a single Ag adatom at a B step (with a triangular microfacet) of Pt(111) was studied in RPBE (remark: the program warned about an electronic state), where its energy change on moving from the terrace to the foot of the step equals -0.343 eV. Within r2SCAN+rVV10, a single hafnium adatom at a close-packed step of Rh(100) (remark: the program warned about an electronic state; the slab's magnetism may be an artefact) is found to have an energy change on moving from the terrace to the foot of the step of -0.540 eV. a single Cr adatom at a close-packed step of Ir(100) was studied in PBEsol, where its energy change on moving from the terrace to the foot of the step equals -0.389 eV.